Computed values

Compound & Space group & Case & Functional & Remark & ΔE_f [eV/atom] & experiment \\
\hline
Pb2SO & Pmc21 & - & r²SCAN & doubtful: it includes the strain energy of another functional's geometry & -0.79 & - \\
triclinic InGa₄As₂P₃ & No. 1 & - & GGA-PBEsol & - & -0.33 & - \\
triclinic MgZnGeSiN₄ & No. 1 & - & GGA-PBE & doubtful: it includes the strain energy of another functional's geometry & -0.69 & - \\
ScPd5I2 & I4/mmm & - & PET-OMAD-S (machine-learned potential) & doubtful: it includes the strain energy of another functional's geometry & -0.58 & - \\
tetragonal Cd₂MgSe₃ & No. 119 & - & PBE+D3(BJ) & doubtful: it includes the strain energy of another functional's geometry & -0.76 & - \\
tetragonal Ge₂CO₂ & No. 119 & two-dimensional structure, 1 layer & PBE+D3(BJ) & - & -0.65 & - \\
orthorhombic CsRbPdBrCl₅ & No. 44 & - & PET-OMAD-S+D3(BJ) (machine-learned potential) & - & -1.34 & - \\
monoclinic barium carbonate & No. 12 & - & GGA-PBEsol & - & -2.33 & BaCO3 (witherite, Pnma): formation enthalpy -2.5212 eV/atom (298 K) \\